{"formula": "freestanding ZrO₂ membrane with (001) faces and 6 cation layers, derived from the monoclinic P21/c polymorph", "case": "2×1 supercell, non-passivated, 1 Ca_Zr and 1 V_O in each 54 Å² cell, dopants placed in the outermost cation layer", "xc": "r2SCAN on r2SCAN+rVV10 geometries", "remark": "not checked against measurements", "solution energy (taking up rock-salt CaO and giving off monoclinic ZrO2) [eV per Ca]": -0.579, "change on doping in the vacuum-level step (face near the dopants minus far face) [eV]": -1.46}